Formula; Symmetry; System; Theory; Remark; Result; lab value
monoclinic lanthanum orthotantalate; P21/c; Sn_Ta, 1-in-4 replacement; HSE06; -; "theoretical largest eigenvalue gap in the neighborhood of the Fermi level 4.688 eV; theoretical HOMO-LUMO energy gap ΔEHL 0.149 eV; net magnetic moment of the simulation cell (spin only) 1 Bohr magnetons; maximum spin magnetic moment on a single atom 0.393 Bohr magnetons"; -
CaNi5Al7; Imm2; neutral Ni vacancy (next to 6 Al and 4 Ni), 26-atom cell, from the pure elements; r2SCAN; -; defect formation enthalpy ΔHf 2.02 eV; -
ThPt4Ge12; Im-3; Zn substituting for Pt, 1 in 8; r2SCAN+SOC; doubtful: it includes the strain energy of another functional's geometry; substitution energy 1.87 eV; -
Zr3Pt2AuAl3; P31m; Ni_Pt, 1-in-6 replacement; r2SCAN+rVV10; -; substitution energy 1.47 eV; -
Zr2PdSe6(001) surface; C2/m; 10.1-Å-thick slab; r2SCAN; -; WF 6.34 eV; -
Al2SiSe; I-42d; (110) surface, 10.1 Å film; r2SCAN; -; ionisation energy 5.31 eV; -
rhombohedral potassium metaniobate; -; -; r2SCAN; -; B0 125 GPa; KNbO3 (perovskite, Amm2): bulk modulus = 138 GPa
Ti3Se2S3Te; P1; -; rev-vdW-DF2; -; average volume per atom 21.3 Å3/atom; -
Pb4S3Te; Pm; Bi_Pb (site 1 of 4), 1-in-16 replacement; PET-OMat-S (machine-learned potential); doubtful: it includes the strain energy of another functional's geometry; substitution energy 0.80 eV; -
Cs4TlCl5; I4; -; N12; doubtful; hole eff. mass (directional harmonic avg.) 2.770 m_e; -
CrMo2CN2; P-6m2; Se_N, 1-in-8 replacement; r2SCAN+rVV10; -; "DOS within ~0.4 eV of EF 0.323 states/eV per atom; DOS spin polarization near EF 42.13 %; net magnetic moment of the simulation cell (spin only) 9.5 Bohr magnetons; maximum spin magnetic moment on a single atom 2.896 Bohr magnetons"; -
Ca2BiAsO6; Cmc21; Sb substituting for Bi, 1 in 4; rVV10; doubtful: it includes the strain energy of another functional's geometry; substitution energy -0.15 eV; -
tetragonal triuranium silicide(101) surface; -; 4.8-Å-thick slab; PBEsol; -; WF 3.68 eV; -
Al5NAs4(010) surface; Cm; 5.8-Å-thick slab; PBEsol; -; EA 4.88 eV; -
YSc2Al; P4/mmm; Hf_Y, 1-in-8 replacement; OFR2; -; DOS within ~0.4 eV of EF 1.225 states/eV per atom; -
half-Heusler NbIrGe; F-43m; neutral Ge-on-Nb antisite, 24-atom cell; HSE06; doubtful: the moment doesn't fit the electron count, so bands are partly filled on this k-mesh; "theoretical largest eigenvalue gap in the neighborhood of the Fermi level 1.033 eV; theoretical HOMO-LUMO energy gap ΔEHL 0.000 eV; net magnetic moment of the simulation cell (spin only) 0.755 Bohr magnetons; maximum spin magnetic moment on a single atom 0.051 Bohr magnetons"; -
Ru8GeSi7; P4/mmm; -; r2SCAN; -; formation energy from the elements -0.59 eV atom⁻¹; -
scheelite-type strontium molybdate(VI); -; Hf_Sr, 1-in-4 replacement; r2SCAN; -; "a-axis lattice constant 5.250 Å; length of lattice vector c 11.45 Å; avg. dopant–NN distance (8 neighbors) 2.228 Å; volume change per atom -10.36 %"; -
Hf3GaN2; P63/mmc; neutral B_i, periodic cell with 48 atoms; PBEsol; -; DOS within ~0.4 eV of EF 0.301 states/eV per atom; -
L10 iron platinum; -; Ni_Fe, 1-in-16 replacement; MACE-MPA-0 (machine-learned potential); -; substitution energy 0.11 eV; -
CdHg3Se2Te2; R3m; (11-20) surface, 8.9 Å film; HSE12; -; EA 4.10 eV; -
Y6Bi5Te; C2/m; (010) surface, 19.8 Å film; HISS; -; theoretical E_gap 0.00 eV; -
HfZr3N4; P4/mmm; F_N (next to 6 Zr), 1-in-16 replacement; r2SCAN; -; DOS within ~0.4 eV of EF 0.343 states/eV per atom; -
FeCu8(100) surface; I4/mmm; 7.6-Å-thick slab; r2SCAN; not the ground state; "DOS within ~0.2 eV of EF 0.597 states/eV per atom; maximum spin magnetic moment on a single atom 3.151 Bohr magnetons"; -